compound & system & method & remark & result \\
\hline
polar orthorhombic (Pca21) HfO2 with Y on 6.25% of the cation sites and compensating vacancies on 1.56% of the O sites & (001) film at +1% biaxial strain, one quasi-random Hf30Y2O63 cell, single domain, axis 1 the long one and 3 along the polarization as counted from fluorite & PBEsol & not checked against measurements & elastic tensor component C11 324 GPa; elastic tensor component C22 370 GPa; elastic tensor component C33 360 GPa; elastic tensor component C23 118 GPa; elastic tensor component C13 100 GPa; elastic tensor component C12 120 GPa \\
Mg and Sn co-doped wurtzite AlN (4.17% and 4.17% of cation sites, respectively) & stress-free, one quasi-random Al44Mg2Sn2N48 cell, single domain & LDA & not checked against measurements & elastic tensor component C11 377 GPa; elastic tensor component C12 139 GPa; elastic tensor component C13 111 GPa; elastic tensor component C33 352 GPa; elastic tensor component C44 109 GPa \\
Mg and Hf co-doped wurtzite GaN (16.7% and 16.7% of cation sites, respectively) & (0001) film at +2% biaxial strain, one quasi-random Ga32Mg8Hf8N48 cell, single domain & LDA & not checked against measurements & elastic tensor component C11 268 GPa; elastic tensor component C12 117 GPa; elastic tensor component C13 109 GPa; elastic tensor component C33 203 GPa; elastic tensor component C44 84 GPa \\
wurtzite Al0.67Sc0.33N with La on 16.7% of the cation sites & (0001) film at +1% biaxial strain, one quasi-random Al24Sc16La8N48 cell, single domain & r2SCAN & not checked against measurements & elastic tensor component C11 206 GPa; elastic tensor component C12 119 GPa; elastic tensor component C13 112 GPa; elastic tensor component C33 189 GPa; elastic tensor component C44 76 GPa \\